Calculated properties

adsorbed CH₃CH(CH₃)NC(CH₃)NC(CH₂)CH₃ on Cu(111); rev-vdW-DF2; shortest C-Cu distance (adsorbate C, surface Cu): 2.25 Å; shortest N-Cu distance (adsorbate N, surface Cu): 1.99 Å; longest intra-adsorbate C-C bond length: 1.53 Å; maximum C-N bond length within the adsorbate: 1.48 Å